Simulation summary

ordered Hg0.75Zn0.25S (I-42m, #121)
functional: DFT (r2SCAN)
enthalpy of formation: -0.40 eV atom⁻¹

RuZr3C (P4/mmm, #123), spin-orbit: if heavy
functional: DFT (r2SCAN)
line resistivity at 8 nm linewidth and 300 K (square cross-section, r2SCAN with any spin-orbit coupling correction): 62.9 micro-ohm cm

Sn2MgO5 (P-1, #2), wavelength: 266, thickness: 1000, diameter: 30, bias: 2, gap: HSE06, bands: semilocal
functional: AMSET (on r2SCAN's bands)
μe in the photodiode: 165.8 cm²/Vs
hole mobility in the photodiode: 2.9 cm²/Vs

V4C7S8 (P-3, #147), wavelength: 555, thickness: 200
functional: DFT (r2SCAN)
fraction of incident solar radiation absorbed by a flat surface: 63 %
visible light transmittance of a film 200 nm thick: 0.00 %
width of the hyperbolic energy window: 0.00 eV
polarization contrast in reflectance at 555 nm: 20 points

AgAlTe2 (I-42d), temperature: 300
functional: Boltzmann equation in PET-MAD, on a structure that the potential relaxed and DFT didn't
mean LTC at room temperature (phonon Boltzmann equation, machine-learned force field): 2.36 W/mK
phonon thermal conductivity in the direction of highest conductivity at room temperature from Boltzmann transport calculations with an ML potential: 2.43 W/mK
Boltzmann-transport lattice thermal conductivity κl along the poorest-conducting direction at room temperature from a machine-learned force field: 2.23 W/mK
κph anisotropy ratio (max/min, 300 K, MLFF + BTE): 1.09
directionally averaged lattice thermal conductivity κL of the isotopically pure crystal at room temperature from the phonon BTE with an ML potential: 2.37 W/mK
MLIP-BTE average phonon linewidth normalized by frequency at room temperature: 1.83 %

BaInO (Pmma)
functional: DFT (PBEsol)
total magnetic moment per atom: 0.00 μB/atom

Ti2Sr2O5 (P4/mmm, #123)
functional: r2SCAN+U
cell volume per atom: 13.3 Å³ per atom

Sr4Ba2Ge3N4 (Ccce, #68), temperature: 300, bands: hse06
functional: Boltzmann transport with scattering in proportion to the density of states (r2SCAN's bands fitted to HSE06's, with spin-orbit coupling)
S (undoped, T = 300 K, τ⁻¹ ∝ DOS): 200 μV/K

GaAuTi (R3m, #160)
functional: DFT (r2SCAN)
density ρ: 9.43 g/cm^3
energy relative to the most stable decomposition products: 52 meV atom⁻¹
crystal binding energy relative to isolated atoms: 4.09 eV atom⁻¹

CaScB3O7 (P21), temperature: 300
functional: Boltzmann equation in the hybrid HSE06
HSE06-BTE ⟨κl⟩ at room temperature: 11.36 W/mK
lattice thermal conductivity along the least conductive direction at room temperature (BTE, HSE06): 10.67 W/mK
max-to-min anisotropy ratio of the phonon thermal conductivity at room temperature from HSE06 BTE calculations: 1.12
HSE06-BTE average phonon linewidth normalized by frequency at room temperature: 1.09 %
coherence fraction κC/κL at room temperature (HSE06, BTE): 5.14 %

LaB3O6 (C2), (110) surface
functional: DFT (r2SCAN)
remark: may be polar
surface energy per unit area: 1.08 J/m^2

Cu2Sr3O6 (Cmmm, #65)
functional: r2SCAN with independent particles and HSE06's gap, at long wavelengths
IPA birefringence Δn(0) in the static limit: 0.670
independent-particle refractive index in the long-wavelength limit: 2.27

MoVCaSrO6 (P2_1, #4)
functional: DFT (r2SCAN)
density ρ: 5.25 g/cm^3
energy relative to the most stable decomposition products: 18 meV atom⁻¹
crystal binding energy relative to isolated atoms: 5.96 eV atom⁻¹
DOS at the Fermi level: 0.16 per eV per atom

GaIrTaLi (F-43m, #216), carriers: electrons
functional: PBEsol, with the gap widened to HSE06's
electronic dielectric constant with a scissor shift to the HSE06 band gap: 16.7
static dielectric constant ε0 with a scissor correction to the HSE06 gap: 28.3

Sn4AlCsGe (Fdd2, #43)
functional: DFT (r2SCAN)
cell volume per atom: 33.1 Å³ per atom

ScBiS2 (C2/c, #15)
functional: r2SCAN, for the best-conducting or the mean polarisation
remark: above a zero of ε1 at 1.65 eV that is too damped to count
energy of the first plasmon for the polarisation of highest conductivity or averaged over polarisations: 7.42 eV